Computed values

hydroxylated monoclinic HfO2(001), with 7.6 bridging OH per nm², reaction O-H* + O-Zr(NMe2)3* → (O)2Zr(NMe2)2* + HNMe2 (later ligand exchange; following O-H* + Zr(NMe2)4 → O-Zr(NMe2)3* + HNMe2; the grafted Zr is bonded to two O and one OH of the surface), 1.06 nm² cell by r2SCAN+rVV10 → zero-point correction to the activation barrier -0.08 eV, ΔZPE of the reaction to the separated products 0.02 eV
otherwise clean GaAs(110), strained by +1.5% in its plane, reaction CH3* + H* → CH4(g) (recombinative desorption) at two bonded surface atoms (Ga-CH3 and As-H), 1.39 nm² cell by r2SCAN+rVV10 → zero-point correction to the activation barrier -0.07 eV, ΔZPE of reaction (to separated products) 0.03 eV
bare TiN film surface, (100) orientation, reaction BCl3 → BCl2* + Cl* (dissociative adsorption), periodic surface cell, 1.16 nm² by r2SCAN+rVV10 → ZPE correction to the activation barrier, relative to the adsorbed state 0.00 eV, ΔZPE of the transition state relative to the separated reactants 0.02 eV, zero-point vibrational contribution to ΔE_ads in the pre-reaction state 0.02 eV, zero-point correction to ΔE_rxn, from the separated reactants to the product 0.02 eV
hydroxylated rutile SnO2(110), with 4.7 terminal OH and 4.7 bridging OH per nm², etch step *Sn + *OH + HF(g) + HF(g) → *Sn-F + HF(g) + H2O(g) (HF turning OH into H2O, with a second HF as the proton's relay), supercell cross-section 1.29 nm² by r2SCAN+rVV10 (remark: sensitive to the slab's thickness) → zero-point energy correction to the barrier relative to the adsorbed reactant 0.02 eV, ZPE(TS) − ZPE(separated reactants) 0.17 eV, change in zero-point energy on co-adsorption of the two molecules before they react 0.15 eV, ZPE correction to the reaction energy (separated reactants → separated products) 0.00 eV
bare Ge(100), with buckled dimers (p(2×2)), reaction SiH2Cl2 → SiH2Cl* + Cl* (dissociative adsorption), 1.28 nm² cell by r2SCAN+rVV10 → ZPE correction to the activation barrier, relative to the adsorbed state 0.00 eV, ΔZPE of the transition state relative to the separated reactants 0.01 eV, zero-point vibrational contribution to ΔE_ads in the pre-reaction state 0.01 eV, zero-point correction to ΔE_rxn, from the separated reactants to the product 0.01 eV
α-cristobalite SiO2(101) surface with 4.9 single silanol groups/nm², reaction Ga-O-H* + ZnEt2 → Ga-O-ZnEt* + C2H6 (next cycle's ligand exchange; following O-H* + GaMe3 → O-GaMe2* + CH4 and then O-GaMe2* + H2O → O-GaMe(OH)* + CH4 and then O-GaMe(OH)* + H2O → O-Ga(OH)2* + CH4; the grafted Ga is bonded to one O and one OH of the surface), slab area 1.63 nm² per cell by r2SCAN+rVV10 (remark: the starting surface has a lower form) → ZPE correction to the activation energy relative to the adsorbed state -0.12 eV, zero-point energy of the transition state relative to that of the isolated reactants -0.07 eV, ΔZPE_ads (pre-reaction state) 0.05 eV, ZPE correction to the reaction energy from separated reactants to separated products 0.05 eV
otherwise clean InN(10-10), reaction H2(g) + Cl* → H* + HCl(g) (exchange with a surface group; the molecule's H atom bonds to the surface group's Cl atom, and the rest of the molecule stays on the surface) at a surface In atom, a neighbouring N bears H, 1.61 nm² cell by r2SCAN+rVV10 (remark: the saddle may be that of another motion) → ZPE correction to the activation barrier, relative to the adsorbed state -0.01 eV, ΔZPE of the transition state relative to the separated reactants 0.08 eV
Si0.5Ge0.5(100)-(2×1), with one Cl on each dimer atom, etch step Cl2(g) → Cl (held as an anion, near the surface but with no covalent bond to it) + Cl (on the site's neighbour Ge and the site's own Si), with the surface's Ge-Si (the named bond) parted (the first reaction of Cl2 near the Si-Ge dimer bond of (*Ge)2(*GeCl)SiCl), near the site: one Ge that starts bonded to Cl at 2.16, Si at 2.40, Si at 2.41 and Si at 2.46 Å, 1.22 nm² cell by r2SCAN+rVV10 (remark: one random arrangement of the alloy) → zero-point energy correction to the barrier relative to the adsorbed reactant 0.00 eV, ZPE(TS) − ZPE(separated reactants) 0.01 eV, vibrational zero-point correction to ΔE_ads of the unreacted molecule 0.01 eV, zero-point vibrational energy (ZPVE) contribution to the reaction energy from isolated reactants to product 0.03 eV